Computed values

At the DFT-r2SCAN level, orthorhombic GeLiRu (space group Cmcm) shows a formation energy per atom of -0.32 eV/atom.
At the r2SCAN+rVV10 level, orthorhombic BPd₈Pr (space group Cmmm) shows a formation energy per atom of -0.36 eV/atom.
According to DFT-PBE, tetragonal Ga₂Se₅ (space group I4/m) has a formation energy per atom of -0.39 eV/atom.
According to r2SCAN+rVV10, triclinic cesium lead bromide (space group P1̄) has a formation energy per atom of -1.45 eV/atom.
According to r2SCAN+U, rhombohedral Fe₄LaO₁₂Sr₃ (space group R3̄c) has a formation energy per atom of -2.40 eV/atom.
According to r2SCAN+rVV10, rhombohedral Ca₅I₂Se₄ (space group R3m) has a formation energy per atom of -2.18 eV/atom.
At the DFT-r2SCAN level, cubic BiIrTe (space group P2₁3) shows a formation energy per atom of -0.29 eV/atom.
According to r2SCANh, trigonal HfO₆Ti₂ (space group P3̄) has a formation energy per atom of -3.49 eV/atom.